First-principles data

| Compound | Space group | Functional | Result |
|---|---|---|---|
| BaPdO2 | Cmcm, no. 63 | G0W0 with the Bethe-Salpeter equation (from r2SCAN) | G0W0-BSE energy of the first direct exciton 1.92 eV; lowest singlet exciton binding energy based on G0W0 quasiparticle energies 0.58 eV |
| Cs3Sb2Br9 | P-3m1, no. 164 | G0W0 with the Wannier-Mott model (from r2SCAN) | G0W0-BSE energy of the first direct exciton 3.00 eV |